Simulation summary

## bare Cu(111), surface Cu atom (bonded to 9 Cu, and to Ti of the adsorbate; level with the adsorbate-free surface's top heavy atom) beside intact adsorbed Ti(OMe)4, coverage 1.14 per nm²
r2SCAN on r2SCAN+rVV10 geometries results
ground-state Bader charge of Cu: -0.08 e
Bader charge of Cu with the core hole (hole charge included): 0.39 e